compound	space group	case	theory	remark	energy of substitution [eV]
calcium silicon nitride	Pna2$_{1}$	C$_\text{N}$ (site 1 of 2), 1 in 16	r2SCAN	-	4.07
kesterite-type Cu$_{2}$ZnGeTe$_{4}$	-	Ir$_\text{Cu}$ (site 2 of 2), 1 in 8	r2SCAN	doubtful	1.58
HP-clinoenstatite magnesium metasilicate	-	Ag$_\text{Si}$, 1 in 8	SevenNet-0 (machine-learned potential)	-	10.79
Nb$_{5}$Se$_{4}$	I4/m	Sn$_\text{Nb}$ (12-fold site), 1 in 15	HSE06	-	2.33